Computed values

Q: What does PET-MAD-S 1.6 (machine-learned potential) give for Nb<sub>4</sub>S<sub>7</sub>Te [P3m1] (remark: doubtful: it includes the strain energy of another functional's geometry)?
A: The alloy formation enthalpy from the P-3m1 parent compounds NbTe<sub>2</sub> and NbS<sub>2</sub> is 2.895 meV per atom.